Simulation summary

- BaAg2SiSe2Te2 in C2: HSE mean electron effective mass 0.42 m_e
- MgCdHg₃S₅ in R3m: PBEsol+D3 (remark: doubtful: the gap is so narrow that the bands may be inverted) mean electron effective mass 0.05 m_e
- Cd₄HgSeTe₄ in I4̄: GGA-PBEsol (remark: doubtful: the gap is so narrow that the bands may be inverted) mean electron effective mass 0.03 m_e
- KInSbH in R3m: HSE mean electron effective mass 0.10 m_e
- CsKAgSb in Ama2: HSE mean electron effective mass 0.24 m_e
- YAgSTe in P2₁: r2SCAN+rVV10 mean electron effective mass 0.45 m_e
- Ag₂HgGeSe₂Te₂ in Fmm2: HSE (remark: doubtful: the gap is so narrow that the bands may be inverted) mean electron effective mass 0.05 m_e
- Sc₃NO₃ in P2₁/m: GGA-PBEsol (remark: doubtful) mean electron effective mass 0.42 m_e
- Ca₂PbSnO₆ in P2₁/c: AM05 mean electron effective mass 0.48 m_e
- CsRb₂TcO₄ in I4̄2m: vdW-DF2 mean electron effective mass 1.12 m_e
- Zn5In2TeSe7 in Cm: GGA-PBEsol mean electron effective mass 0.09 m_e
- GaAl₄PAs₄ in Cm: GGA-PBEsol (remark: doubtful) mean electron effective mass 0.32 m_e
- Zn₄SnGe₃N₈ in P1: GGA-PBEsol mean electron effective mass 0.15 m_e
- HgAl₂SnO₆ in R3̄: DFT-LDA mean electron effective mass 0.33 m_e
- GaScAlN₂P in Cm: r²SCAN mean electron effective mass 0.37 m_e
- Rb₂SrZn₂Se₃S in Cm: HLE16 mean electron effective mass 0.43 m_e
- FrCs3H4O4 in P1: GGA-PBEsol mean electron effective mass 0.32 m_e
- ZrGe₅N₈ in I4̄: GGA-PBEsol mean electron effective mass 0.22 m_e
- LiBa₄Bi₃O₁₂ in Im3̄m: mBJ mean electron effective mass 0.46 m_e
- SbAt₃ in R3̄, two-dimensional structure, thickness of 3 layers: DFT-LDA mean electron effective mass 0.18 m_e
- Ca₂PbI₆ in P3̄1m, two-dimensional structure, thickness of 2 layers: vdW-DF3-opt1 mean electron effective mass 0.76 m_e
- H₃OBr in R3m, two-dimensional structure, thickness of 3 layers: rVV10 mean electron effective mass 0.45 m_e
- In3GaSe3S in Pm, sheet, 2 layers: rVV10 mean electron effective mass 0.15 m_e
- GaGeO₃ in P3̄1m: SCAN+rVV10 mean electron effective mass 0.29 m_e